CuCrGeS4 [Imma] / r²SCAN / Cu–S nearest-neighbor distance 2.26 Å / Cr–S nearest-neighbor distance 2.40 Å / Ge–S nearest-neighbor distance 2.40 Å
Gd2O2Se [P-3m1] / r²SCAN / Gd–O nearest-neighbor distance 2.31 Å / Gd–Se nearest-neighbor distance 3.00 Å
Ca3BiAs [Pmmn] / r2SCAN+rVV10 / Ca–As nearest-neighbor distance 2.95 Å / Ca–Bi nearest-neighbor distance 3.07 Å
SrCaMgP2 [Cmc21] / r2SCAN+rVV10 / Mg–P nearest-neighbor distance 2.54 Å / Ca–P nearest-neighbor distance 2.85 Å / Sr–P nearest-neighbor distance 3.07 Å
BaRhF6 [Fm-3m] / r²SCAN / Rh–F nearest-neighbor distance 1.91 Å / Ba–F nearest-neighbor distance 2.58 Å
Fe3Si [Fm-3m] / r²SCAN / nearest-neighbour spacing d(Fe–Fe) 2.43 Å / Fe–Si nearest-neighbor distance 2.43 Å
NbFeRuAl [F-43m] / r²SCAN / Fe–Al nearest-neighbor distance 2.61 Å / Nb–Fe nearest-neighbor distance 2.61 Å / Nb–Ru nearest-neighbor distance 2.61 Å
AgTi2(PO4)3 [R-3c] / r²SCAN / P–O nearest-neighbor distance 1.53 Å / Ti–O nearest-neighbor distance 1.91 Å / Ag–O nearest-neighbor distance 2.52 Å
ScInS3 [Cmc21] / r2SCAN+rVV10 / In–S nearest-neighbor distance 2.40 Å / Sc–S nearest-neighbor distance 2.54 Å
ordered Cd0.8Zn0.2S [R3m] / r²SCAN / Zn–S nearest-neighbor distance 2.33 Å / Cd–S nearest-neighbor distance 2.52 Å
Na3HoCl6 [P21/c] / r2SCAN+rVV10 / Ho–Cl nearest-neighbor distance 2.60 Å / Na–Cl nearest-neighbor distance 2.69 Å
BaFe2As2 [I4/mmm] / r²SCAN / Fe–As nearest-neighbor distance 2.45 Å / Ba–As nearest-neighbor distance 3.44 Å
In2Se3 [Imm2] / r2SCAN+rVV10 / In–Se nearest-neighbor distance 2.52 Å
NaFeCl4 [P212121] / r2SCAN+U+rVV10 / Fe–Cl nearest-neighbor distance 2.20 Å / Na–Cl nearest-neighbor distance 2.77 Å
Sr2NbO3N [Cmcm] / r²SCAN / Nb–N nearest-neighbor distance 1.96 Å / Nb–O nearest-neighbor distance 2.03 Å / Sr–O nearest-neighbor distance 2.45 Å
PdHfF6 [Fm-3m] / r²SCAN / Hf–F nearest-neighbor distance 2.00 Å / Pd–F nearest-neighbor distance 2.16 Å
NaAuF4 [I4/mcm] / r²SCAN / Au–F nearest-neighbor distance 1.94 Å / Na–F nearest-neighbor distance 2.42 Å
K3YSi2O7 [P63/mmc] / r²SCAN / Si–O nearest-neighbor distance 1.62 Å / Y–O nearest-neighbor distance 2.25 Å / K–O nearest-neighbor distance 2.81 Å
Ge2Sb2Se5 [P-3m1] / r2SCAN+rVV10 / Ge–Se nearest-neighbor distance 2.61 Å / Sb–Se nearest-neighbor distance 2.78 Å
Li16Nb2ON8 [R-3] / r²SCAN / Nb–N nearest-neighbor distance 1.95 Å / Li–O nearest-neighbor distance 1.96 Å / Li–N nearest-neighbor distance 2.02 Å
La(CN2)Cl [P21/m] / r²SCAN / C–N nearest-neighbor distance 1.21 Å / La–N nearest-neighbor distance 2.56 Å / La–Cl nearest-neighbor distance 3.05 Å
ordered Mg0.125Zn0.875O [Cm] / r²SCAN / Mg–O nearest-neighbor distance 1.96 Å / Zn–O nearest-neighbor distance 1.97 Å
Ag2TiTeO6 [R3] / r²SCAN / Te–O nearest-neighbor distance 1.92 Å / Ti–O nearest-neighbor distance 1.93 Å / Ag–O nearest-neighbor distance 2.37 Å
chalcopyrite BeSiN2 / r²SCAN / Si–N nearest-neighbor distance 1.74 Å / Be–N nearest-neighbor distance 1.77 Å